## alpha-quartz SiO$_2$ (P3$_2$21), aluminum–copper defect pair (Al$_{\mathrm{Si}}$–Cu$_{\mathrm{i}}$), charge +1, spin 1/2, about C1 symmetry, nucleus: O with 2 Si at 1.68 Å and 1 Cu at 1.92 Å, 1.92 Å from the atom with the most spin
DD-PBE0 on HSE06 geometries results
isotropic ¹⁷O hyperfine coupling a: -24.8 MHz
axial ¹⁷O hyperfine coupling b (A∥ = a + 2b): -5.78 MHz
quadrupole coupling eQVzz/h of ¹⁷O: 5.14 MHz
net spin on the atom (in its Voronoi cell): 0.026 electrons